DFT results

Formula	System	Functional	Remark	Height of the mobile cation above the layer's middle [Å]
AgLaP2S6 monolayer isostructural with monolayer CuInP2S6	relaxed from a polar start, dipole pointing down	DFT (r2SCAN)	the same calculation in r2SCAN+rVV10 missed its lab check	0.965